Computed values

[r2SCAN ΔSCF] ZrSiO4 (I41/amd), vacancy of Zr next to interstitial H, charge -3, atom: O with 1 Si at 1.59 Å and 1 Zr at 2.06 Å, 2.2 Å from the defect (remark: such values missed their lab check): O 1s core-electron binding energy shift (ΔCEBE) relative to the pristine lattice = -2.00 eV, initial-state O 1s binding-energy shift with respect to the pristine crystal = -2.03 eV, screening contribution to the O 1s binding-energy shift with respect to the pristine crystal = 0.03 eV
[HSE06 ΔSCF on r2SCAN geometries] InGaZnO4 (amorphous), O atom (of those within 4 Å) whose 1s level changes most at an O vacancy (charge +2) (remark: not checked against measurements; a learned potential made the glass; without the cell's charged background, about 0.2 eV higher per unit of positive charge; some sites include a lasting rearrangement of the glass): O 1s XPS binding-energy shift from the element's average in the defect-free film (mean over the 3 sites 3-fold coordinated by In) = 0.13 eV, average O 1s BE shift for the 7 sites with 1 In and 2 Ga nearest neighbors (vs. the O mean in the defect-free film) = 0.52 eV, O 1s BE shift vs. the defect-free film's O mean (average of the 8 sites with 1 In, 1 Ga, and 1 Zn nearest neighbors) = 0.27 eV, O 1s BE shift vs. the defect-free film's O mean (average of the 11 sites with 1 In, 1 Ga, and 2 Zn nearest neighbors) = 0.63 eV
[LAK ΔSCF on r2SCAN geometries] amorphous oxide with a metal composition of In:Ga:Zn = 5:1:3, O atom (of a hydroxyl; neighbours In at 2.24 Å (which has 5 O), In at 2.25 Å (6 O), In at 2.26 Å (5 O); H at 1.023 Å; 1.02 Å from the defect) at an O vacancy holding two H (charge +2; as one H on metal and a hydroxyl; the missing O was bonded to 2 In and 2 Zn; nearest metals In at 1.9 Å, Zn at 2.1 Å, Zn at 2.2 Å, In at 2.6 Å and Zn at 3.7 Å) (remark: a learned potential made the glass; without the cell's charged background, about 0.2 eV higher per unit of positive charge): O 1s binding energy relative to the average for oxygen in the defect-free film = 1.24 eV
[r2SCAN ΔSCF] cubic In2O3, carbon-molybdenum pair (C_O–Mo_In), charge +3, on the In site with 6 O at 2.18 Å, atom: O with 1 C at 1.34 Å and 2 In at 2.19 to 2.45 Å, 1.3 Å from the defect (remark: such values missed their lab check; less sure, as charge may have moved towards the hole): O 1s core-electron binding energy shift (ΔCEBE) relative to the pristine lattice = 3.35 eV, screening contribution to the O 1s binding-energy shift with respect to the pristine crystal = 0.11 eV
[LAK ΔSCF on r2SCAN geometries] amorphous oxide with a metal composition of In:Ga:Zn = 4:1:1, O atom (neighbours In at 2.11 Å (which has 5 O), In at 2.21 Å (6 O), In at 2.36 Å (6 O), In at 2.45 Å (4 O); 3.62 Å from the defect) at an O vacancy holding one H (charge -1; as H on metal; the missing O was bonded to 1 In and 2 Ga; nearest metals Ga at 1.6 Å, In at 1.7 Å, Ga at 2.1 Å, In at 3.5 Å and In at 3.6 Å) (remark: not checked against measurements; a learned potential made the glass; it may ionize in a larger cell; metals trap two of the electrons, and in HSE06 such forms are almost never as stable as charge +1; without the cell's charged background, about 0.2 eV higher per unit of positive charge): O 1s binding energy relative to the average for oxygen in the defect-free film = -0.43 eV
[r2SCAN ΔSCF on r2SCAN+rVV10 geometries] bare hexagonal La2O3(0001), surface O atom (bonded to H and 3 La; 0.5 Å above the adsorbate-free surface's top heavy atom) beside reacted H2S (split into SH (on La) and H (on O)), coverage 0.83 per nm² (remark: its lab check passed, but had no case like this; the substrate's O line converged slowly; other products may be lower; a little less sure, as it converged slowly): ΔBE(O 1s) vs. the substrate peak = 2.91 eV, O 1s XPS shift due to final-state effects, measured from the substrate's own peak = 1.43 eV
[PBEsol ΔSCF on r2SCAN+rVV10 geometries] clean Pd(111) surface, O atom (bonded to C, and to Pd of the surface) of intact adsorbed Mo(CO)6, areal coverage of 0.95 per square nanometer (remark: not checked against measurements; at best metastable, as a reacted form is lower): O 1s XPS chemical shift (work function of the adsorbate-free surface added) from O bound to C in gas-phase molybdenum hexacarbonyl = -3.54 eV
[r2SCAN ΔSCF] cubic Y2O3 (Ia-3), Ge on Y's site next to Si on Y's site, charge -2, on the Y site with 6 O at 2.25 to 2.33 Å, atom: O with 1 Si at 1.65 Å and 2 Y at 2.41 Å, 1.7 Å from the defect (remark: such values missed their lab check): O 1s core-electron binding energy shift (ΔCEBE) relative to the pristine lattice = -0.02 eV, initial-state O 1s binding-energy shift with respect to the pristine crystal = -0.20 eV, screening contribution to the O 1s binding-energy shift with respect to the pristine crystal = 0.18 eV
[r2SCAN ΔSCF] amorphous In-Ga oxide (In:Ga = 1:2), O atom (neighbours Ga at 2.04 Å (which has 5 O), In at 2.14 Å (5 O), In at 2.26 Å (6 O), In at 2.26 Å (5 O); 2.24 Å from the defect) at an O vacancy (charge +2; the missing O was bonded to 3 In and 1 Ga; nearest metals In at 2.3 Å, In at 2.3 Å, Ga at 2.5 Å, In at 2.9 Å and Ga at 3.6 Å) (remark: not checked against measurements; a learned potential made the glass; includes a lasting rearrangement of the glass; without the cell's charged background, about 0.2 eV higher per unit of positive charge): O 1s binding energy relative to the average for oxygen in the defect-free film = 0.57 eV
[r2SCAN ΔSCF on HSE06 geometries] SiO2 on a 4H-SiC(11-20) substrate, O atom (bonded to 1 H at 1.00 Å, 1 C at 1.49 Å and 1 Si at 1.90 Å; bonded to the added H; 0.6 Å into the amorphous SiO2 from the interface) at an O vacancy with added H (charge +1; 0.7 Å into the amorphous SiO2 from the interface) in a stack (remark: atoms' shifts narrowly missed their lab check; one small model of the interface; the passivant doesn't stay bonded at the defect): change in the same atom's O 1s binding energy on introducing the defect = 2.99 eV
[HSE06 ΔSCF on r2SCAN geometries] argutite (GeO2), aluminum-antimony pair (Al_Ge–Sb_Ge), charge 0, atom: O with 1 Ge at 1.89 Å, 1 Al at 1.90 Å and 1 Sb at 1.93 Å, 1.9 Å from the defect (remark: such values missed their lab check): O 1s core-electron binding energy shift (ΔCEBE) relative to the pristine lattice = -0.01 eV
[r2SCAN ΔSCF on HSE06 geometries] amorphous HfO2 on an amorphous In3GaZn2O8 substrate, added O atom (bonded to 3 Hf at 2.08 to 2.27 Å; 2.7 Å into the amorphous HfO2 from the interface) at interstitial O (charge -2; 2.7 Å into the amorphous HfO2 from the interface) in a stack (remark: atoms' shifts narrowly missed their lab check; one small model of the interface; includes a wider rearrangement of the stack; atoms move off their sites): ΔBE(O 1s) vs. the interior mean of defect-free amorphous HfO2 = -0.50 eV